Task: estimate the r²SCAN result for Mn-for-Mo substitution at the (114)[1-10] symmetric tilt grain boundary in MoSi2 with the C11b structure (solute at the most compressed Mo site of the GB, 1 atom per 0.81 nm²) (remark: not checked against measurements).
Answer: segregation energy relative to a substitutional site in bulk MoSi2 (negative = favorable segregation) -0.05 eV